Crystal; Space group; Theory; Remark; net spin moment [μB/atom]
Na2ZrP2; P-3m1; r2SCAN; -; 0.00
Na4WO5; P-1; r2SCAN; -; 0.00
TlVO2(SeO3); Pna21; r2SCAN; -; 0.00
ilmenite NaBiO3; R-3; PBEsol; -; 0.00
RbTaWO6; Imma; r2SCAN; -; 0.00
Cu2ZnGa; P4/nmm; r2SCAN; -; 0.00
Sc2Co3Si5; P4/mnc; r2SCAN; the magnetic order is undecided; 0.00
TlBrCl; I41; r²SCAN+rVV10; -; 0.00
AuThTe; P4/nmm; r²SCAN+rVV10; -; 0.04
RbPd2P2; I4/mmm; r2SCAN; -; 0.00
Ce3Ni2B2N3; I4/mmm; r2SCAN; -; 0.19
LiIrP; P4/nmm; r²SCAN+rVV10; -; 0.00
RbRh2P2; I4/mmm; r²SCAN+rVV10; -; 0.00
CsLiCl2; P4/nmm; r²SCAN+rVV10; -; 0.00
RuAsSe; P21/c; r²SCAN+rVV10; -; 0.00
TlTeF5; Pbcm; r2SCAN; -; 0.00